Computed values

CuAu-ordered GaAlN2 [P-4m2], N on Al's site by r2SCAN with HSE06 band edges → unpaired electron count at charge +2 0.00, unpaired electron count at charge +1 1, unpaired electron count at charge 0 0.00, unpaired electron count at charge -1 1, unpaired electron count at charge -2 0.00
Ba4In2Te2Se5 [P4/mbm, no. 127], substitutional nitrogen impurity at the tellurium site by r2SCAN+rVV10 with HSE06 band edges → unpaired electron count at charge +1 0.00, unpaired electron count at charge 0 1, unpaired electron count at charge -1 0.00
Cs2RbGe2Br7 [C2/m, no. 12], substitutional barium impurity at the cesium site by r2SCAN+rVV10 with HSE06 band edges (remark: further charges may be stable) → unpaired electron count at charge +1 0.00, unpaired electron count at charge 0 1
La2CuGaSe5 [Cmc2_1, no. 36], substitutional nitrogen impurity at the selenium site, site 4a at 0 0.29 0.03 by r2SCAN+rVV10 with HSE06 band edges → unpaired electron count at charge 0 1, unpaired electron count at charge -1 0.00
ZnInGaO4 [R3m, no. 160], substitutional sodium impurity at the zinc site by r2SCAN with HSE06 band edges (remark: further charges may be stable) → unpaired electron count at charge 0 1, unpaired electron count at charge -1 0.00
Lu2Mo3O12 [Pbcn], interstitial Lu by r2SCAN with HSE06 band edges → unpaired electron count at charge +3 0.00, unpaired electron count at charge +2 1, unpaired electron count at charge +1 2
Mg2VN3 [Cmc21], S on N's site, site 8b at 0.15 0.18 0.58 by r2SCAN with HSE06 band edges (remark: further charges may be stable) → unpaired electron count at charge +1 0.00, unpaired electron count at charge 0 1
Ba3SrZn2W2O12 [R3m, no. 160], substitutional lanthanum impurity at the strontium site by r2SCAN with HSE06 band edges (remark: further charges may be stable) → unpaired electron count at charge +1 0.00, unpaired electron count at charge 0 1